DFT results

Calculations on the reaction Ru(acac)2(CO)2 → Ru(acac)(CO)2* + acac* (Ru(acac)2(CO)2 = bis(acetylacetonato)dicarbonylruthenium) at a full inhibitor layer of butanethiol (bound by BuSH → C4H9S* + ½ H2; 6.1 per nm²) on Cu(111) (clean surface) (surface cell area 1.48 nm², p = 10 Pa) with transition-state theory on rev-vdW-DF2//r²SCAN+rVV10 (remark: not checked against measurements; a surface atom is drawn up, over an unknown barrier; from a constrained structure, not a true saddle; its electronic state is in doubt; the final products' energy is unknown; with estimated vibrations) yield a common logarithm of the net per-site reaction rate in s⁻¹ at 150 °C, competition from other reactions ignored of -31.5, a common logarithm of the net per-site reaction rate in s⁻¹ at 250 °C, competition from other reactions ignored of -25.9 and a common logarithm of the net per-site reaction rate in s⁻¹ at 350 °C, competition from other reactions ignored of -22.1. Calculations on the reaction [C8H17O3P]H* + Hf(NMe2)4 → [C8H17O3P]Hf(NMe2)3* + HNMe2 (Hf(NMe2)4 = tetrakis(dimethylamido)hafnium) at a full inhibitor layer of octylphosphonic acid (bound by OctPO3H2 → PC8H18O3* + ½ H2; 5.4 per nm²), less one molecule per cell, on bare W(110) (1.48 nm² cell, gas at 10 Pa) with transition-state theory on optB88-vdW//r²SCAN+rVV10 (remark: not checked against measurements; from a constrained structure, not a true saddle; the final products' energy is unknown; the reference layer relaxed to a lower form; with estimated vibrations) yield a common logarithm of the net per-site reaction rate in s⁻¹ at 150 °C, competition from other reactions ignored of -66.3, a common logarithm of the net per-site reaction rate in s⁻¹ at 250 °C, competition from other reactions ignored of -54.9 and a common logarithm of the net per-site reaction rate in s⁻¹ at 350 °C, competition from other reactions ignored of -47.2. Calculations on the reaction [C6H5O3P]H* + MoCl5 → [C6H5O3P]MoCl4* + HCl at a full inhibitor layer of phenylphosphonic acid (bound by PhPO3H2 + OH* → PC6H6O3* + H2O; 3.6 per nm²) on a-Al2O3 (7.2 OH/nm²) (surface cell area 1.11 nm², p = 10 Pa) with transition-state theory on HSE06-D3(BJ)//r²SCAN+rVV10 (remark: not checked against measurements; a chelated product may be lower; one patch of a glass that a learned potential made; the slab has a lower form; with estimated vibrations) yield a common logarithm of the net per-site reaction rate in s⁻¹ at 250 °C, competition from other reactions ignored of -13.5, a common logarithm of the net per-site reaction rate in s⁻¹ at 400 °C, competition from other reactions ignored of -11.0 and a common logarithm of the net per-site reaction rate in s⁻¹ at 550 °C, competition from other reactions ignored of -9.4. Calculations on the reaction [CHO2]* + Mo(CO)6 → [CHO2]Mo(CO)5* + CO at a full inhibitor layer of HCOOH (bound by HCOOH → CHO2* + ½ H2; 5.6 per nm²) on clean TiN (100) facet (surface cell area 1.78 nm², p = 10 Pa) with transition-state theory on rev-vdW-DF2//r²SCAN+rVV10 (remark: not checked against measurements; from a constrained structure, not a true saddle; its electronic state is in doubt; with estimated vibrations) yield a common logarithm of the net per-site reaction rate in s⁻¹ at 150 °C, competition from other reactions ignored of -21.7, a common logarithm of the net per-site reaction rate in s⁻¹ at 250 °C, competition from other reactions ignored of -17.9 and a common logarithm of the net per-site reaction rate in s⁻¹ at 350 °C, competition from other reactions ignored of -15.3. With transition-state theory on r²SCAN+rVV10, we obtain for the reaction O-H* + Ru(EtCp)2 → O-Ru(EtCp)* + EtCpH (Ru(EtCp)2 = bis(ethylcyclopentadienyl)ruthenium) at a full inhibitor layer of 3-hexyne (bound by hexyne + H* → C6H11*; 2.8 per nm²) on wurtzite CoO(0001) with 5.7 bridging OH per nm² (a model of cobalt's native oxide) (1.40 nm² cell, gas at 10 Pa) (remark: not checked against measurements; from a constrained structure, not a true saddle; the final products' energy is unknown; with estimated vibrations) a common logarithm of the net per-site reaction rate in s⁻¹ at 150 °C, competition from other reactions ignored of -81.2, a common logarithm of the net per-site reaction rate in s⁻¹ at 250 °C, competition from other reactions ignored of -65.9 and a common logarithm of the net per-site reaction rate in s⁻¹ at 350 °C, competition from other reactions ignored of -55.4. With transition-state theory on r²SCAN+rVV10, we obtain for the reaction Hf(NMe2)4 → Hf(NMe2)3* + NMe2* (Hf(NMe2)4 = tetrakis(dimethylamido)hafnium) at a full inhibitor layer of pyridine (bound by pyridine → C5H4N* + ½ H2; 4.2 per nm²) on bare Pt(111) (1.67 nm² cell, gas at 10 Pa) (remark: not checked against measurements; from a constrained structure, not a true saddle; the final products' energy is unknown; with estimated vibrations) a common logarithm of the net per-site reaction rate in s⁻¹ at 150 °C, competition from other reactions ignored of -38.2, a common logarithm of the net per-site reaction rate in s⁻¹ at 250 °C, competition from other reactions ignored of -32.4 and a common logarithm of the net per-site reaction rate in s⁻¹ at 350 °C, competition from other reactions ignored of -28.3. Calculations on the reaction Ru(tmm)(CO)3 → Ru(tmm)(CO)2* + CO* (Ru(tmm)(CO)3 = tricarbonyl(trimethylenemethane)ruthenium) at a full inhibitor layer of 1-hexene (bound by BuCHCH2 → C6H11* + ½ H2; 4.4 per nm²), less one molecule per cell, on Ru(0001) (clean surface) (surface cell area 1.57 nm², p = 10 Pa) with transition-state theory on optB88-vdW//r²SCAN+rVV10 (remark: not checked against measurements; from a constrained structure, not a true saddle; other bonds change too; the inhibitors move aside, over an unknown barrier; the top may be a constrained point on the way into the layer; the top may be too high; with estimated vibrations) yield a common logarithm of the net per-site reaction rate in s⁻¹ at 150 °C, competition from other reactions ignored of -13.8, a common logarithm of the net per-site reaction rate in s⁻¹ at 250 °C, competition from other reactions ignored of -11.3 and a common logarithm of the net per-site reaction rate in s⁻¹ at 350 °C, competition from other reactions ignored of -9.6. With transition-state theory on rev-vdW-DF2//r²SCAN+rVV10, we obtain for the reaction O-H* + MoO2Cl2 → O-MoO2Cl* + HCl at a full inhibitor layer of butylphosphonic acid (bound by BuPO3H2 + OH* → PC4H10O3* + H2O; 1.4 per nm²) on amorphous WO3 with 4.1 OH per nm² (a model of tungsten's native oxide) (1.46 nm² cell, gas at 10 Pa) (remark: not checked against measurements; an unconfirmed saddle; one patch of a glass that a learned potential made; with estimated vibrations) a common logarithm of the net per-site reaction rate in s⁻¹ at 250 °C, competition from other reactions ignored of -0.1, a common logarithm of the net per-site reaction rate in s⁻¹ at 400 °C, competition from other reactions ignored of -0.3 and a common logarithm of the net per-site reaction rate in s⁻¹ at 550 °C, competition from other reactions ignored of -0.3.